cubic Laves phase Al2La
functional: PBEsol + Boltzmann transport
remark: the same calculation in r2SCAN missed its lab check
phonon-limited resistivity at 295 K: 49.9 μΩ cm
phonon-limited resistivity at 373 K: 63.5 μΩ cm